Calculated properties

Compound, Space group, Theory, Remark, Energy of formation [eV/atom]
V2CoNi2Si4, P3m1, SCAN, doubtful: it includes the strain energy of another functional's geometry, -0.22